Computed values

## Fe2CoPd3Ni2 (space group R3m), external pressure of 6 GPa
r²SCAN results
unit-cell parameter a: 2.620 angstrom
c-axis lattice parameter: 50.14 angstrom
ρ_calc: 10.15 g/cm^3
⟨dNN⟩: 2.508 angstrom
d_min(Pd–first shell): 2.596 angstrom
longest center-to-vertex distance in the Pd coordination polyhedron: 2.811 angstrom

## PbZn2O3 (space group Immm), external pressure of 5 GPa
AM05 results
calculated minimum direct band gap: 1.863 eV

## AgNi2VS4 (space group P-42m)
PBEsol results
volume per atom: 19.6 Å^3/atom

## AgBGeSe4 (space group I-4)
PBEsol results
volume per atom: 22.6 Å^3/atom

## Sr2TaNO3 (space group Immm), external pressure of 2 GPa
HSE06 results
longest center-to-vertex distance in the Sr coordination polyhedron: 2.843 angstrom
volume strain εV: -1.301 %

## Ca2CoNi3 (space group C2/m), lattice fixed to that of Ca2CoPt3
r²SCAN results
electronic DOS in a window of about ±0.4 eV centered on the Fermi energy: 0.854 states/eV per atom
spin polarisation of the electronic states near the Fermi level: -6.77 %
Voigt–Reuss–Hill shear modulus: 16.36 GPa
E_VRH: 43.57 GPa
largest atomic spin magnetic moment: 2.013 μB
Poisson's ratio (Voigt–Reuss–Hill average): 0.331

## Pd4NiAgIn6 (space group I4/mmm)
r2SCAN+rVV10 results
formation energy from the elements: -0.39 eV/atom

## Hf3Pt2NiSi3 (space group P3m1)
PET-OMat-S (machine-learned potential) results
frequency of the lowest Γ-point optical mode (negative values denote imaginary frequencies): 67.20 1/cm